NbPtS4 (P-3m1), Cl substituting for S (next to 3 Nb), 1 in 16 by r²SCAN (remark: doubtful: it includes the strain energy of another functional's geometry) -> energy of substitution -0.77 eV
LaScRhSi2 (I-4m2, no. 119), Sn incorporated on the Si sublattice, 1 in 10 by BLYP (remark: doubtful: it includes the strain energy of another functional's geometry) -> energy of substitution 0.68 eV